Calculated properties

Sr<sub>2</sub>ZrNbO<sub>6</sub> [P4/mmm], at p = 4 GPa; PBE; dilatation ΔV/V: -2.332 %
MnB<sub>2</sub> [P6/mmm], at p = 15 GPa; PBEsol; dilatation ΔV/V: -5.173 %
ellisite (Tl3AsS3) [R3m], at 2 GPa; r2SCAN; dilatation ΔV/V: -7.381 %
NbMoS<sub>3</sub>Se [P3m1], at p = 6 GPa; PBE+D3(BJ); dilatation ΔV/V: -8.026 %
YNbCS [R3m], at p = 6 GPa; r2SCAN; dilatation ΔV/V: -3.604 %
InAgSi<sub>2</sub>O<sub>6</sub> [I-42m], at p = 8 GPa; PBE; dilatation ΔV/V: -3.356 %
ScBiAl<sub>2</sub>O<sub>6</sub> [I-42m], at p = 10 GPa; LDA; dilatation ΔV/V: -4.070 %
CdZn<sub>2</sub>SSe<sub>2</sub> [P3m1], at p = 1.5 GPa; PBEsol; dilatation ΔV/V: -2.206 %